With AM05, we obtain for gamma-Nb<sub>5</sub>Si<sub>3</sub> a density of states within about 0.4 eV of the Fermi level of 0.716 states/eV per atom.